Computed values

According to r²SCAN, epsilon-tantalum nitride (P-62m, #189) (strained +3.6% in shear between [1-100] and [11-20]) has an average nearest-neighbor distance ⟨dNN⟩ of 2.079 Å, a d_min(N–first shell) of 2.030 Å and a maximum first-shell bond length around nitrogen of 2.179 Å. According to r²SCAN, Pd6MnNiS8 (P2/m, #10) (uniaxial strain ∥ [100]: +1%, transverse dimensions constant) has an average nearest-neighbor distance ⟨dNN⟩ of 2.312 Å, a d_min(Ni–first shell) of 2.211 Å and a maximum first-shell bond length around nickel of 2.211 Å. At the r²SCAN level, TiSiGe (Amm2, #38) ((010) in-plane biaxial strain of +1.5%, no out-of-plane cell relaxation) shows an average nearest-neighbor distance ⟨dNN⟩ of 2.565 Å, a d_min(Ge–first shell) of 2.476 Å and a maximum first-shell bond length around germanium of 3.308 Å. At the PBEsol level, EuZnSbF (P4/nmm) (+1.5% shear strain between [001] and [100]) shows an average nearest-neighbor distance ⟨dNN⟩ of 2.600 Å, a d_min(Sb–first shell) of 2.701 Å and a maximum first-shell bond length around antimony of 2.720 Å. According to PBEsol, Au2Al2GeO6 (C2/m, #12) (constrained to the Ag2Al2GeO6 lattice) has an average nearest-neighbor distance ⟨dNN⟩ of 2.003 Å and a mean Au-site bond distance (CN = 4) of 2.492 Å. According to r²SCAN, In6GaAs7 (R3, #146) (constrained to the In6GaP7 lattice) has an average nearest-neighbor distance ⟨dNN⟩ of 2.489 Å and a mean As-site bond distance (CN = 4) of 2.529 Å. According to PBEsol, Mo3Pt3Co2 (Pmm2, #25) (strained +4.5% in shear between [001] and [100]) has an average nearest-neighbor distance ⟨dNN⟩ of 2.571 Å, a d_min(Mo–first shell) of 2.465 Å and a maximum first-shell bond length around molybdenum of 2.933 Å. At the r²SCAN level, AsBi3Se2Te4 (Imm2, #44) (constrained to the InBi3Se2Te4 lattice) shows an average nearest-neighbor distance ⟨dNN⟩ of 2.994 Å and a mean As-site bond distance (CN = 6) of 3.103 Å. At the r²SCAN level, Co4Zn3Sn (I4/mmm, #139) (constrained to the Rh4Zn3Sn lattice) shows an average nearest-neighbor distance ⟨dNN⟩ of 2.595 Å and a mean Co-site bond distance (CN = 14) of 2.810 Å. At the PBEsol level, D1a WNi4 (constrained to the MnNi4 lattice) shows an average nearest-neighbor distance ⟨dNN⟩ of 2.454 Å and a mean W-site bond distance (CN = 12) of 2.484 Å. According to r²SCAN, SrCaTi2O6 (I-42m, #121) (constrained to the SrCaHf2O6 lattice) has an average nearest-neighbor distance ⟨dNN⟩ of 2.162 Å and a mean Ti-site bond distance (CN = 6) of 2.034 Å. At the r2SCAN+rVV10 level, TaCoSe5 (Cmcm, #63) (uniaxial strain ∥ [100]: +2.25%, transverse dimensions constant) shows an average nearest-neighbor distance ⟨dNN⟩ of 2.427 Å, a d_min(Se–first shell) of 2.353 Å and a maximum first-shell bond length around selenium of 2.658 Å. According to r2SCAN+rVV10, tungsten ditelluride (Cmce, #64) (constrained to the MnTe2 lattice) has an average nearest-neighbor distance ⟨dNN⟩ of 2.757 Å and a mean W-site bond distance (CN = 6) of 2.765 Å. At the r²SCAN level, Sr2VGeO6 (Fm-3m, #225) (strained +1.5% in shear between [001] and [110]) shows an average nearest-neighbor distance ⟨dNN⟩ of 2.061 Å, a d_min(O–first shell) of 1.896 Å and a maximum first-shell bond length around oxygen of 1.938 Å. According to r²SCAN, BaRhO6Br (P312, #149) (remark: doubtful: two programs disagree under PBEsol) has an average nearest-neighbor distance ⟨dNN⟩ of 1.974 Å. At the PBEsol level, CdAc2O4 (I4/mmm, #139) (constrained to the MgAc2O4 lattice) shows an average nearest-neighbor distance ⟨dNN⟩ of 2.169 Å and a mean Cd-site bond distance (CN = 4) of 1.967 Å. According to HSE06, Pb2Lu2O5 (P4/mmm) (on the lattice of Ba2Lu2O5) has an average nearest-neighbor distance ⟨dNN⟩ of 2.313 Å and an average distance from the Pb site to its first coordination shell of 3.021 Å. According to PBEsol, MnZn3Te2Se2 (Cmm2) (on the lattice of MnNi3Te2Se2) has an average nearest-neighbor distance ⟨dNN⟩ of 2.430 Å and a mean Zn-site bond distance (CN = 6) of 2.539 Å. At the HSE06 level, InAl3As3P (Amm2, #38) (strained +1.5% in shear between [100] and [001]) shows an average nearest-neighbor distance ⟨dNN⟩ of 2.455 Å, a d_min(In–first shell) of 2.561 Å and a maximum first-shell bond length around indium of 2.582 Å. According to PBEsol, In5Ga3Te8 (Pm, #6) ((001) in-plane biaxial strain of +1.5%, no out-of-plane cell relaxation) has an average nearest-neighbor distance ⟨dNN⟩ of 2.809 Å, a d_min(Te–first shell) of 2.707 Å and a maximum first-shell bond length around tellurium of 3.504 Å. According to HSE06+D3, Be2F3I (Cm) (+1.5% uniaxial strain along [010], other dimensions held) has an average nearest-neighbor distance ⟨dNN⟩ of 1.707 Å, a d_min(Be–first shell) of 1.553 Å and a maximum first-shell bond length around beryllium of 1.572 Å. According to r²SCAN, Ba4Zn2PNAs2 (Pm, #6) ((001) in-plane biaxial strain of -1.5%, no out-of-plane cell relaxation) has an average nearest-neighbor distance ⟨dNN⟩ of 2.484 Å, a d_min(N–first shell) of 1.913 Å and a maximum first-shell bond length around nitrogen of 1.913 Å. At the r2SCAN+rVV10 level, SnNS3 (R-3) (-3.6% uniaxial strain along [11-20], other dimensions held) shows an average nearest-neighbor distance ⟨dNN⟩ of 1.884 Å, a d_min(N–first shell) of 1.684 Å and a maximum first-shell bond length around nitrogen of 1.695 Å. According to PBEsol, FeCoPtNi (Pmmm, #47) ((001) in-plane biaxial strain of +1%, no out-of-plane cell relaxation) has an average nearest-neighbor distance ⟨dNN⟩ of 2.568 Å, a d_min(Fe–first shell) of 2.568 Å and a maximum first-shell bond length around iron of 2.591 Å. At the PBEsol level, a free-standing 2D crystal of CrAsS4 (constrained to the CrPS4 lattice) shows an average nearest-neighbor distance ⟨dNN⟩ of 2.213 Å, a thickness excluding van der Waals radii of 3.703 Å and a mean As-site bond distance (CN = 4) of 2.192 Å. According to r²SCAN, Cd3HfRh8 (P3m1, #156) (constrained to the Mg3HfRh8 lattice) has an average nearest-neighbor distance ⟨dNN⟩ of 2.662 Å and a mean Cd-site bond distance (CN = 16) of 3.032 Å. At the r²SCAN level, Ti7Mn2 (C2/m, #12) ((001) in-plane biaxial strain of +1.6%, no out-of-plane cell relaxation) shows an average nearest-neighbor distance ⟨dNN⟩ of 2.551 Å, a d_min(Ti–first shell) of 2.503 Å and a maximum first-shell bond length around titanium of 3.089 Å. At the r²SCAN level, La6PAs5 (C2/m, #12) (strained +1.5% in shear between [001] and [010]) shows an average nearest-neighbor distance ⟨dNN⟩ of 3.065 Å, a d_min(La–first shell) of 3.046 Å and a maximum first-shell bond length around lanthanum of 3.124 Å. According to r2SCAN+rVV10, WTi2S2Se2Te2 (P3m1, #156) (constrained to the WMo2S2Se2Te2 lattice) has an average nearest-neighbor distance ⟨dNN⟩ of 2.553 Å and a mean Ti-site bond distance (CN = 6) of 2.632 Å. According to HSE06, PbPdSe2O6 (C2/c, #15) (constrained to the BaPdSe2O6 lattice) has an average nearest-neighbor distance ⟨dNN⟩ of 1.819 Å and a mean Pb-site bond distance (CN = 8) of 2.793 Å. At the PBEsol level, NbTa3Co7Cu (P3m1, #156) (strained +3% in shear between [1-100] and [0001]) shows an average nearest-neighbor distance ⟨dNN⟩ of 2.457 Å, a d_min(Nb–first shell) of 2.718 Å and a maximum first-shell bond length around niobium of 2.928 Å. According to r²SCAN, kotulskite (PdTe) (P63/mmc) (+1.12% shear strain between [1-100] and [0001]) has an average nearest-neighbor distance ⟨dNN⟩ of 2.798 Å, a d_min(Te–first shell) of 2.796 Å and a maximum first-shell bond length around tellurium of 2.824 Å.